DFT results

Formula; Symmetry; System; Theory; Remark; Result
PtPd; P-6m2; (11-20) surface, 4.1 Å film; r²SCAN; -; "average nearest-neighbor distance 2.608 Å; slab thickness d between the centres of the outermost atoms 2.640 Å; closest atom–atom distance 2.499 Å"
ZrMo₂SiC₄(112̄0); P3m1, no. 156; 3.4 Å thin film; r²SCAN; -; "average nearest-neighbor distance 1.905 Å; slab thickness d between the centres of the outermost atoms 2.041 Å; closest atom–atom distance 1.804 Å"
MnNb₂S₆; C2/m, no. 12; sheet, 1-layer slab; r2SCAN+rVV10; not the ground state; "average nearest-neighbor distance 2.372 Å; z_max − z_min of the atomic positions 3.622 Å; a-axis lattice constant 3.296 Å; length of lattice vector b 17.88 Å"
terbium diboride; -; (11-20) film, ~8 Å thick, outermost Tb replaced by Sc; GGA-PBEsol; -; "average nearest-neighbor distance 1.999 Å; z_max − z_min of the atomic positions 6.285 Å; nearest-neighbour separation between a substitutional atom and the host film 2.593 Å"
Ga2Ge2O7; P21/c; (010) surface, 4.9 Å film; HSE06; -; "average nearest-neighbor distance 1.795 Å; slab thickness d between the centres of the outermost atoms 3.948 Å; closest atom–atom distance 1.742 Å"
RbLiCl₂(100); Cmcm, no. 63; 10.2 Å thin film; HSE06; -; "average nearest-neighbor distance 2.539 Å; slab thickness d between the centres of the outermost atoms 8.269 Å; closest atom–atom distance 2.215 Å"
NbMn₄P₂(100); P4₂/mnm, no. 136; 13.4 Å thin film; GGA-PBEsol; doubtful; "average nearest-neighbor distance 2.299 Å; slab thickness d between the centres of the outermost atoms 12.80 Å; closest atom–atom distance 2.175 Å"
Cs₂SrZn₂S₄(010); C2/m, no. 12; 8.1 Å thin film; HSE06; -; "average nearest-neighbor distance 2.580 Å; slab thickness d between the centres of the outermost atoms 6.478 Å; closest atom–atom distance 2.156 Å"
NbRhAl2; -; (110) film, about 8 Å thick (on the ordered crystal's own axes), with Ru for the outermost Al; GGA-PBEsol; -; "average nearest-neighbor distance 2.496 Å; z_max − z_min of the atomic positions 6.329 Å; nearest-neighbour separation between a substitutional atom and the host film 2.533 Å"
YPt2Cu2; I4/mmm; (100) surface, 7.5 Å film; r²SCAN; -; "average nearest-neighbor distance 2.553 Å; slab thickness d between the centres of the outermost atoms 5.846 Å; closest atom–atom distance 2.477 Å"
BiSb₂GaSe₆; Cm, no. 8; sheet, 3-layer slab; rVV10; -; "average nearest-neighbor distance 2.684 Å; z_max − z_min of the atomic positions 26.96 Å; average interlayer distance d 9.820 Å"
MgRuNiGa(110); F4̄3m, no. 216; 10.5 Å thin film; r²SCAN; -; "average nearest-neighbor distance 2.530 Å; slab thickness d between the centres of the outermost atoms 9.101 Å; closest atom–atom distance 2.451 Å"